Calculated properties

With ωB97X-D3(BJ), we obtain for gaseous BH2(OEt) (name: ethoxyborane) a distance from the boron centre to a ligand hydrogen atom of 1.197 Å, a boron–oxygen distance of 1.344 Å, a H–B–H angle of 123 degrees, a minimum bond angle θ(H–B–O) of 117 degrees and a maximum H-B-O angle of 120 degrees.

Calculations on gaseous BH3(NH2Me) with PBE0-D3(BJ) yield a distance from the central B to the ligand H atom of 1.213 Å, a distance from the central B to the ligand N atom of 1.624 Å, an IAO atomic charge at the B centre of -0.41 e and a QTAIM atomic charge q(B) at the central atom of 1.84 e.

With PBE0-D3(BJ), we obtain for gaseous BH2(NCO) a distance from the central B to the ligand H atom of 1.192 Å, a distance from the central B to the ligand N atom of 1.404 Å, an IAO atomic charge at the B centre of 0.12 e and a QTAIM atomic charge q(B) at the central atom of 2.03 e.

With ωB97X-D3(BJ), we obtain for gaseous BH2(OtBu)⁺ (doublet, cation of: (tert-butoxy)borane) a distance from the boron centre to a ligand hydrogen atom of 1.222 Å, a boron–oxygen distance of 1.286 Å, a H–B–H angle of 117 degrees, a minimum bond angle θ(H–B–O) of 121 degrees and a maximum H-B-O angle of 122 degrees.

With PBE0-D3(BJ), we obtain for gaseous BH3(SMe2) a distance from the central B to the ligand H atom of 1.209 Å, a distance from the central B to the ligand S atom of 1.924 Å, an IAO atomic charge at the B centre of -0.58 e and a QTAIM atomic charge q(B) at the central atom of 1.74 e.

Calculations on gaseous BH⁻ (doublet, anion of: boron monohydride) with ωB97X-D3(BJ) (remark: more diffuse functions might bind the anion more) yield a boron–hydrogen distance of 1.258 Å.

Calculations on the VOCl3···BH3 reactant complex on the gas-phase addition pathway to VH(BH2O)Cl3 (singlet state) with ωB97X-D3(BJ) yield a d(B–H) for the bond broken by the reaction of 1.29 Å, a B-H Mayer bond order (bond broken by the reaction) of 0.59, a distance between the V and H atoms that become bonded in the reaction of 1.79 Å, a MBO(V–H) for the bond formed during the reaction of 0.36, a distance between the B and O atoms that become bonded in the reaction of 3.08 Å and a MBO(B–O) for the bond formed during the reaction of 0.00.

With ωB97X-D3(BJ), we obtain for gaseous BH(OH2)⁺ (doublet, cation of: aquahydridoboron) a distance from the boron centre to a ligand hydrogen atom of 1.185 Å, a boron–oxygen distance of 1.442 Å and a H–B–O valence angle of 118 degrees.

Calculations on an intermediate of the gas-phase addition WOF4 + BH3 → WH(BH2O)F4 (singlet, with both the old and the new bonds) with ωB97X-D3(BJ) yield a d(B–H) for the bond broken by the reaction of 1.33 Å, a B-H Mayer bond order (bond broken by the reaction) of 0.52, a distance between the W and H atoms that become bonded in the reaction of 1.92 Å, a MBO(W–H) for the bond formed during the reaction of 0.44, a distance between the B and O atoms that become bonded in the reaction of 1.54 Å and a MBO(B–O) for the bond formed during the reaction of 0.64.

With PBE0-D3(BJ), we obtain for gaseous BH3(NHMe2) a distance from the central B to the ligand H atom of 1.215 Å, a distance from the central B to the ligand N atom of 1.623 Å, an IAO atomic charge at the B centre of -0.42 e and a QTAIM atomic charge q(B) at the central atom of 1.84 e.

Calculations on the transition state of the gas-phase ligand exchange SiH3N(CH3)2 + BCl3 → SiH2ClN(CH3)2 + BHCl2 (singlet path) with ωB97X-D3(BJ) yield a length of the developing boron–hydrogen bond of 1.26 Å and a forming-bond B-H Mayer BO of 0.59.

With ωB97X-D3(BJ), we obtain for the transition state of the gas-phase addition MoOCl4 + BH3 → MoH(BH2O)Cl4 (singlet path, step 1 of 2) a d(B–H) for the bond broken by the reaction of 1.21 Å, a B-H Mayer bond order (bond broken by the reaction) of 0.89, a distance between the Mo and H atoms that become bonded in the reaction of 2.76 Å, a MBO(Mo–H) for the bond formed during the reaction of 0.09, a distance between the B and O atoms that become bonded in the reaction of 1.88 Å and a MBO(B–O) for the bond formed during the reaction of 0.32.

With PBE0-D3(BJ), we obtain for gaseous BH3(py) (py: pyridine) a distance from the central B to the ligand H atom of 1.215 Å, a distance from the central B to the ligand N atom of 1.596 Å, an IAO atomic charge at the B centre of -0.42 e and a QTAIM atomic charge q(B) at the central atom of 1.84 e.

Calculations on gaseous BH(OtBu)⁻ (singlet, anion of: (tert-butoxo)hydridoboron) with ωB97X-D3(BJ) yield a distance from the boron centre to a ligand hydrogen atom of 1.251 Å, a boron–oxygen distance of 1.411 Å and a H–B–O valence angle of 102 degrees.

Calculations on gaseous BH2I with PBE0-D3(BJ) yield a distance from the central B to the ligand H atom of 1.187 Å, a distance from the central B to the ligand I atom of 2.100 Å, an IAO atomic charge at the B centre of -0.18 e and a QTAIM atomic charge q(B) at the central atom of 1.59 e.

Calculations on gaseous BH2(vinyl) with PBE0-D3(BJ) yield a distance from the central B to the ligand H atom of 1.198 Å, a distance from the central B to the ligand C atom of 1.534 Å, an IAO atomic charge at the B centre of 0.01 e and a QTAIM atomic charge q(B) at the central atom of 1.94 e.